MgMn2P2O8F2 (space group P1, triclinic), neutral vacancy on the fluorine sublattice (next to 2 Mn), supercell size: 30 atoms, reference: pure elements by DFT (PBEsol) (remark: doubtful: the cell isn't fully relaxed) → formation energy 3.53 eV